Simulation summary

We ran PBEsol on rescaled r2SCAN geometries on chlorine trapped by the silicon vacancy in Ni2Si in Pnma (Cl coordinated by 9 Ni) (remark: not checked against measurements; the small cell strains the interstitial, raising its energy) and found that its binding energy of interstitial chlorine to the vacancy excluding ZPE (positive for attraction) is 4.38 eV and its Cl–vacancy binding energy (relative to interstitial Cl, positive for attraction, with r2SCAN ZPE correction) is 4.40 eV.